Computed values

Ta₄AlC₃ MAX phase was studied in DFT-LDA (remark: the same as without the splitting, since it is a metal in LDA), where its NAC-corrected ω_max at Γ equals 703 1/cm.